First-principles data

Compound; Symmetry; System; Functional; Remark; Result
Ag2HgGeS3Te; Cm; -; HSE06; -; cell volume per atom 25.3 Å³/atom
LaPtPdIn(11-20) surface; R3m; 6.9 Å film; r2SCAN; -; "average nearest-neighbor distance 2.731 Å; z_max − z_min of the slab's atomic positions 4.709 Å; shortest interatomic distance d_min 2.650 Å"
Pt2AuGa2(100) surface; P4/mbm; 7.4 Å film; r2SCAN+D3(BJ)-ATM; -; specific surface energy 1.47 J/m²
Mg3Y4Ru2; P2/m; -; PBEsol; without LO-TO splitting; ω_max(Γ) 250 cm⁻¹
SnGe; P-1; neutral missing Sn atom (site 2 of 3), 24-atom cell, Ge-rich; optPBE-vdW; doubtful: it includes the strain energy of another functional's geometry; formation energy E_f 1.57 eV
Co3PdNi; Cmcm; -; SevenNet-0 (machine-learned potential); -; lowest optical phonon frequency at Γ (imaginary shown as negative) 35.52 cm⁻¹
TiNbMo2; F-43m; neutral Ti-on-Mo antisite (next to 4 Mo and 4 Ti), 32-atom cell, from the pure elements; LDA; doubtful: it includes the strain energy of another functional's geometry; formation energy E_f 0.10 eV
YCr2O6; P-31m; Ni atom occupying a Cr lattice site, 1 in 6; vdW-DF; -; "density of states within about 0.4 eV of the Fermi energy 0.430 states/eV per atom; DOS spin polarization near E_F 96.48 %; total magnetic moment per cell 6.995 μB; max. atomic spin moment m_s 1.488 μB"